DFT results

At the DFT (r2SCAN) level, CsYZnO<sub>3</sub> in Cmcm shows an electron density of states mass of 0.39 m_e, an effective density of conduction states at 300 K of 6e+18 per cm³, a distance to the next conduction band of 1.52 eV, a hole mass of 5.6 m_e, a hole density of states mass of 16 m_e and an effective density of valence states at 300 K of 1.7e+21 per cm³. At the r2SCAN+U+rVV10 level, RbNaMnCl6 in P312 shows a site moments (Mn) of 3.15 μB and a site moments (Cl) of -0.05 μB.